Simulation summary

According to HSE12s, BiRhSe (#198) (external pressure of 10 GPa) has a cell volume per atom of 19 Å³ per atom. According to DFT-LDA, Cl₆MnNa₂Sn (#146) has a cell volume per atom of 24 Å³ per atom. At the r2SCAN+rVV10 level, C₂GeSi₁₁ (#160) (uniaxial [0001] strain of -0.8%) shows a cell volume per atom of 17 Å³ per atom. At the PET-OMAD-S (machine-learned potential) level, MoTa₈W₃ (#71) (external pressure of 16 GPa) shows a cell volume per atom of 16 Å³ per atom.